Simulation summary

Calculations on the band of the C-H stretch of CH3 bonded to C (the higher in wavenumber of 2 such; 2 modes per cell) at the reacting site after the step SiH3(NiPr2) → SiH3* + NiPr2* on adsorbate-free Mo(110) (A_cell = 1.1 nm²) with r²SCAN+rVV10 (remark: such values missed their lab check in r2SCAN+rVV10; the product may have lower forms) yield a harmonic vibrational frequency (intensity-weighted average) of 3059 cm-1, an anharmonic wavenumber estimated from a Morse potential of 2914 cm-1 and a harmonic band position after H → D exchange of 2250 cm-1.

Calculations on the band of the Si-O stretch of OH bonded to Si (mixed with the motion of the slab's own bonds; bend of OH bonded to Si; the higher in wavenumber of 2 such; 6 modes per cell) at the reacting site after the step Hf-O-H* + ZrCl4 → Hf-O-ZrCl3* + HCl (earlier: HfCl4 binds at O-H and loses Cl as HCl, then H2O replaces the grafted group's Cl with OH, releasing HCl (three times)) on OH-terminated α-cristobalite SiO₂(101) with 4.9 single Si-OH groups per nm² (A_cell = 1.6 nm²) with PBEsol (remark: such values missed their lab check in r2SCAN+rVV10; the product may have lower forms) yield a harmonic vibrational frequency (intensity-weighted average) of 962 cm-1.

With RPBE at r²SCAN's lattice, we obtain for the vacancy–Si complex (V_Hf–Si_Hf) in polar orthorhombic hafnium oxide in #29 (charge -4, C1 symmetry, local vibrational mode: the 3rd highest of 3, mostly of atoms other than the defect's Si) (remark: its lab check passed, but had no case like this; may lie within the host's longitudinal optical band) a harmonic wavenumber of 804 cm-1.

Calculations on the band of the C-C stretch of CH2 bonded to C and Si (mixed with the rock of CH3 bonded to C; wag of CH2 bonded to C and Si; the higher in wavenumber of 2 such; one mode per cell) at the reacting site after the step Si-H* + Si(nPr)Cl3 → Si-Si(nPr)Cl2* + HCl on Si(100)-(2×1), with one H on each dimer atom (1.2 nm² cell) with PBEsol (remark: the product may have lower forms) yield a harmonic wavenumber of 1059 cm-1.

Calculations on the Sn–Be complex (Sn_In–Be_In) in cubic indium phosphide in #216 (charge 0, Cs symmetry, local vibrational mode: the 2nd highest of 6) with RPBE at r²SCAN's lattice yield a vibrational wavenumber in the harmonic approximation using a cell with 64 sites and a single k point of 470 cm-1.

Calculations on the band of the antisymmetric deformation of CH3 bonded to N (the higher in wavenumber of 2 such; 2 modes per cell) at the reacting site after the step SiMe3(NMe2) → SiMe3* + NMe2* on adsorbate-free Cu(111) (A_cell = 0.9 nm²) with PBEsol (remark: such values missed their lab check in r2SCAN+rVV10; the product may have lower forms) yield a harmonic vibrational frequency (intensity-weighted average) of 1418 cm-1.

Calculations on the band of the C-H stretch of CH2 bonded to C and N (the higher in wavenumber of 2 such; one mode per cell) at the reacting site after the step Ge-H* + Hf(NEtMe)4 → Ge-NEtMe* + HfH(NEtMe)3 on Ge(100)-(2×1)-H phase with all dimers doubly occupied as H–Ge–Ge–H (A_cell = 1.3 nm²) with PBEsol (remark: the product may have lower forms) yield a harmonic wavenumber of 2912 cm-1.

Calculations on N on O's site next to a vacancy of O in Cu2O in Pn-3m (charge 0, Cs but nearly C2v symmetry, local vibrational mode: the 3rd highest of 3) with PBEsol at r²SCAN's lattice (remark: its lab check passed, but had no case like this; may lie within the host's longitudinal optical band) yield a harmonic wavenumber of 674 cm-1.

With PBEsol, we obtain for the band of the symmetric N-C stretch of CH3 bonded to N (2 modes per cell) at the reacting site after the step N-H* + HfCp(NMe2)3 → N-Hf(C5H5)(NMe2)2* + HNMe2 on β-Si₃N₄(0001) with NH₂ and NH coverages of 6.0 and 6.0 nm⁻² (A_cell = 1.5 nm²) (remark: such values missed their lab check in r2SCAN+rVV10; the product may have lower forms) a harmonic vibrational frequency (intensity-weighted average) of 964 cm-1.

Calculations on the Si–Ga complex (Si_As–Ga_As) in zinc-blende gallium arsenide (charge -1, Cs symmetry, local vibrational mode: the 2nd highest of 3) with PBEsol at r²SCAN's lattice (remark: the structure may be metastable in r2SCAN) yield a vibrational wavenumber in the harmonic approximation using a cell with 64 sites and a single k point of 361 cm-1.

With HSE06 at r²SCAN's lattice, we obtain for the Fe–Be complex (Fe_Ga–Be_Ga) in β-gallium oxide in #12 (charge +1, at a 4-fold site of Ga and a 6-fold site of Ga, C1 symmetry, local vibrational mode: the 2nd highest of 2) (remark: its lab check passed, but had no case like this; may lie within the host's longitudinal optical band) a harmonic wavenumber of 877 cm-1.

Calculations on the band of the O-H stretch of weakly hydrogen-bonded OH bonded to Ga and In (one mode per cell) at the reacting site after the step O-H* + Si2Cl6 → O-Si(SiCl3)Cl2* + HCl (SiCl3 = trichlorosilyl) on amorphous InGaZnO4 with 6.9 OH per nm² (1.2 nm² cell) with r²SCAN+rVV10 (remark: such values missed their lab check in r2SCAN+rVV10; one small patch, and a learned potential made the glass; the product may have lower forms) yield a harmonic wavenumber of 3711 cm-1 and a harmonic band position after H → D exchange of 2701 cm-1.

Calculations on Si on Zr's site next to Sr on Zr's site in monoclinic ZrO2 in P21/c (charge -2, C1 symmetry, local vibrational mode: the 2nd highest of 3, mainly a stretch of O-Si) with r2SCAN (remark: its lab check passed, but had no case like this; the structure may be metastable in r2SCAN) yield a harmonic wavenumber of 920 cm-1, a harmonic wavenumber for ²⁸Si → ³⁰Si isotopic substitution at the Si atom of the defect of 911 cm-1 and a harmonic wavenumber after ¹⁶O → ¹⁸O isotopic substitution of one oxygen atom 1.63 Å from the defect's silicon of 892 cm-1.

Calculations on the band of the S-H stretch of weakly hydrogen-bonded SH2 bonded to Zn (the higher in wavenumber of 2 such; one mode per cell) at the reacting site after the step S-H* + MoO2Cl2 → S-MoO2Cl* + HCl on H₂S-covered zinc-blende ZnS(110) (one molecule per topmost Zn, degree of dissociation into SH and H equal to 1/3) (A_cell = 1.2 nm²) with rev-vdW-DF2 (remark: the product may have lower forms) yield a harmonic wavenumber of 2381 cm-1.

With rev-vdW-DF2, we obtain for the band of the symmetric Mo-O stretch of O bonded to two Al and Mo (mixed with the skeletal bend at Al bonded to six O; bend of OH bonded to two Al; one mode per cell) at the reacting site before the step O-H* + (O)2MoF4* → (O)3MoF3* + HF (earlier: MoF6 binds at O-H and loses F as HF, then the grafted group loses F as HF to another O-H) on hydroxylated α-Al2O3(0001), with 15.3 bridging OH per nm² (1.4 nm² cell) (remark: such values missed their lab check in r2SCAN+rVV10) a harmonic wavenumber of 797 cm-1.

Calculations on F on O's site next to interstitial H in MgO in Fm-3m (charge 0, C3v symmetry, local vibrational mode: the highest of 2, 2-fold degenerate) with PBEsol at r²SCAN's lattice yield a harmonic wavenumber of 1601 cm-1.